DFT results

Crystal & Space group & System & Functional & Remark & Result \\
\hline
trigonal HgCdMgS$_3$ & P3m1, no. 156 & Hg-site Cu (Cu$_{\mathrm{Hg}}$) (site 2 of 2), 1 in 6 & PBEsol & doubtful: the moment doesn't fit the electron count, so bands are partly filled on this k-mesh & net spin moment of the cell 0.553 μB; largest spin moment on one atom 0.169 μB \\
MgZn4S4Se & Imm2 & Ga substituting for Mg, 1 in 5 & PBEsol & doubtful: the moment doesn't fit the electron count, so bands are partly filled on this k-mesh & net spin moment of the cell 0.778 μB; largest spin moment on one atom 0.187 μB \\
ordered AuBr$_{0.5}$I$_{0.5}$ & - & I-site S (S$_{\mathrm{I}}$) in a sheet, 1 in 9 & rMS-RPBEl & - & net spin moment of the cell 0.986 μB; largest spin moment on one atom 0.375 μB \\
orthorhombic Ga$_3$B$_2$As$_5$ & Imm2, no. 44 & neutral As-site vacancy (V$_{\mathrm{As}}$) (next to 2 B and 2 Ga), 50-atom cell & LDA & doubtful: the moment doesn't fit the electron count, so bands are partly filled on this k-mesh & net spin moment of the cell 0.833 μB; largest spin moment on one atom 0.059 μB \\
BeV2O6 & C2 & neutral V interstitial, 36-atom cell & SCAN+rVV10 & - & net spin moment of the cell 5.001 μB \\
rhombohedral La$_2$Se$_3$ & R-3c, no. 167 & Se-site P (P$_{\mathrm{Se}}$), 16.7% P & r²SCAN & - & net spin moment of the cell 1 μB; largest spin moment on one atom 0.326 μB \\
rhombohedral Bi$_2$Se$_3$ & R-3m, no. 166 & Bi-site Ta (Ta$_{\mathrm{Bi}}$), 1 in 14 & LDA & doubtful: the moment doesn't fit the electron count, so bands are partly filled on this k-mesh & net spin moment of the cell 1.318 μB; largest spin moment on one atom 0.623 μB \\
monoclinic AlGa$_7$P$_7$As & Cm, no. 8 & P-site Ge (Ge$_{\mathrm{P}}$) (site 1 of 7), 1 in 14 & HSE06 & doubtful & net spin moment of the cell 0.000 μB; largest spin moment on one atom 0.000 μB \\
CdZn2Te3 & Cc & Tl substituting for Cd, 1 in 6 & r2SCAN+D3(BJ)-ATM & doubtful: the moment doesn't fit the electron count, so bands are partly filled on this k-mesh & net spin moment of the cell 0.889 μB; largest spin moment on one atom 0.154 μB \\
rhombohedral AlIn$_6$P$_7$ & R3m, no. 160 & neutral P-site vacancy (V$_{\mathrm{P}}$) (site 5 of 7), 42-atom cell & r²SCAN & doubtful: the moment doesn't fit the electron count, so bands are partly filled on this k-mesh & net spin moment of the cell 0.875 μB; largest spin moment on one atom 0.157 μB \\
Zn2SnSe4 & I-4 & V substituting for Sn, 1 in 5 & r2SCAN+rVV10 & - & net spin moment of the cell 1 μB; largest spin moment on one atom 1.115 μB \\
tetragonal SnPb$_6$Se$_2$Te$_5$ & I4mm, no. 107 & Te-site As (As$_{\mathrm{Te}}$) (site 1 of 5), 10% As & LDA & doubtful & net spin moment of the cell 0.295 μB; largest spin moment on one atom 0.223 μB \\
tetragonal AlZn$_2$LiO$_4$ & I-42m, no. 121 & neutral Zn-site vacancy (V$_{\mathrm{Zn}}$), 40-atom cell & r2SCAN+D3(BJ)-ATM & - & net spin moment of the cell 2 μB; largest spin moment on one atom 0.319 μB \\
tetragonal In$_2$FeSe$_4$ & I-4, no. 82 & Fe-site Cu (Cu$_{\mathrm{Fe}}$), 1 in 5 & AM05 & - & net spin moment of the cell 17 μB; largest spin moment on one atom 3.511 μB \\
cubic Cu$_5$U & F-43m, no. 216 & neutral Cu on the U site (Cu$_{\mathrm{U}}$), 24-atom cell & HSE06 & doubtful: the cells may be in different spin or electronic states, so their differences needn't come from the stated change & net spin moment of the cell 6.929 μB \\
Cd5Zn2Se7 & R3m & Bi substituting for Se (site 3 of 7), 1 in 21 & TM & - & net spin moment of the cell 1 μB; largest spin moment on one atom 0.283 μB \\
cubic Sn$_6$SiO$_8$ & F-43m, no. 216 & Si-site Fe (Fe$_{\mathrm{Si}}$), 1 in 4 & r²SCAN & doubtful & net spin moment of the cell 4.001 μB \\
cubic AgLuCs$_2$Cl$_6$ & Fm-3m, no. 225 & neutral Lu-site vacancy (V$_{\mathrm{Lu}}$), 40-atom cell & mTASK & - & net spin moment of the cell 2.988 μB; largest spin moment on one atom 0.423 μB \\
trigonal Sn$_4$Pb$_2$Se$_5$Te & P3m1, no. 156 & Sn-site In (In$_{\mathrm{Sn}}$) (site 2 of 4), 1 in 12 & HSE06 & doubtful & net spin moment of the cell 0.999 μB; largest spin moment on one atom 0.023 μB \\
triclinic K$_2$B$_2$S$_7$ & P-1, no. 2 & neutral K-site vacancy (V$_{\mathrm{K}}$), 44-atom cell & r²SCAN & - & net spin moment of the cell 0.972 μB; largest spin moment on one atom 0.056 μB \\
orthorhombic CuGeO3 & Pmma & Ga substituting for Cu, 1 in 6 & r²SCAN & not the ground state & net spin moment of the cell 4.002 μB; largest spin moment on one atom 0.637 μB \\
triclinic Al$_2$Cs$_2$P$_2$O$_9$ & P-1, no. 2 & Al-site Zn (Zn$_{\mathrm{Al}}$), 1 in 4 & r²SCAN & - & net spin moment of the cell 1 μB; largest spin moment on one atom 0.269 μB \\
triclinic VS$_2$N$_3$Br$_2$ & P-1, no. 2 & neutral N-site vacancy (v$_{\mathrm{N}}$) (site 1 of 3), 32-atom cell & LDA & - & net spin moment of the cell 1.002 μB; largest spin moment on one atom 0.590 μB \\
β-TaLi$_3$O$_4$ & - & Li-site Ni (Ni$_{\mathrm{Li}}$) (site 1 of 3), 1 in 12 & vdW-DF & - & net spin moment of the cell 1 μB; largest spin moment on one atom 0.902 μB \\
Cs2RbFeF6 & Fm-3m & neutral Rb interstitial, 30-atom cell & PBEsol & - & net spin moment of the cell 14 μB; largest spin moment on one atom 3.949 μB \\
tetragonal Ir$_3$Fe & P4/mmm, no. 123 & Fe-site Pd (Pd$_{\mathrm{Fe}}$), 1 in 8 & HSE06 & doubtful & net spin moment of the cell 4.975 μB \\
tetragonal Cr$_2$AgScO$_8$ & I-4m2, no. 119 & Cr-site vanadium (site 2 of 2), 1 in 6 & r²SCAN & - & net spin moment of the cell 1 μB; largest spin moment on one atom 0.279 μB \\
rhombohedral CoB$_2$SnO$_6$ & R-3, no. 148 & Sn-site Sb (Sb$_{\mathrm{Sn}}$), 1 in 4 & r2SCAN+rVV10 & - & net spin moment of the cell 11 μB; largest spin moment on one atom 2.669 μB \\
In6GaP4As3 & Cm & neutral As vacancy (next to 1 Ga and 3 In), 42-atom cell & PBEsol & doubtful: the moment doesn't fit the electron count, so bands are partly filled on this k-mesh & net spin moment of the cell 0.871 μB; largest spin moment on one atom 0.077 μB \\
orthorhombic MoNbV$_2$S$_8$ & Imm2, no. 44 & vanadium-site Cd (Cd$_{\mathrm{V}}$), 1 in 4 & HSE06+D3(BJ) & - & net spin moment of the cell 2.898 μB; largest spin moment on one atom 1.127 μB \\
rhombohedral TlNa$_2$SbI$_6$ & R3, no. 146 & Na-site Pb (Pb$_{\mathrm{Na}}$) (site 1 of 2), 1 in 8 & LDA & doubtful & net spin moment of the cell 0.382 μB; largest spin moment on one atom 0.033 μB \\
monoclinic MnSe$_2$O$_5$ & C2/c, no. 15 & neutral native Se interstitial (Se$_{\mathrm{i}}$), 32-atom cell & optPBE-vdW & - & net spin moment of the cell 20 μB; largest spin moment on one atom 4.490 μB \\